Computed values

| crystal | space group | system | theory | remark | result | measured |
|---|---|---|---|---|---|---|
| LuInB2O6 | R-3 | - | DFT-r2SCAN | - | effective mass of electrons 0.55 m_0 | - |
| CoBiS | Pmn21 | - | DFT-HSE06 | doubtful | calculated electronic band gap 0.21 eV | - |
| TiNa2O3 | C2/c, #15 | - | r2SCAN+D3(BJ) | - | formation energy per atom -2.70 eV/atom | TiNa2O3 (phase not stated): formation enthalpy -380 kcal/mol (298 K) |
| Ag2ZnPt | P4mm, #99 | - | DFT-r2SCAN | - | basal-plane resistivity due to electron-phonon scattering at 300 K 4.210 uOhm cm; phonon-limited resistivity along the c axis at 300 K 3.800 uOhm cm; dimensionless electron–phonon coupling λel-ph 0.188; electronic mean free path at T = 300 K 27.99 nm | - |
| Ca4O3 | P-43m, #215 | - | PET-OMat-S+D3(BJ) (machine-learned potential) | - | directionally averaged lattice thermal conductivity κL at 300 K 18.95 W/(m K); Tr(κL)/3 at 300 K with zero isotopic mass variance 19.50 W/(m K) | - |
| Ba3Sr2CaSi2Cl4 | C2 | - | PET-OMat-S (machine-learned potential) | - | formation energy per atom -1.49 eV/atom | - |
| Ga2Ge2O7 | Fd-3m, #227 | - | DFT (LDA) | - | formation energy per atom -1.87 eV/atom | - |
| WMo5 | C2/m, #12 | in the Mn5W lattice | DFT-PBEsol | - | average nearest-neighbor distance 2.460 Å; average distance from the Mo site to its 14 nearest neighbors 2.632 Å | - |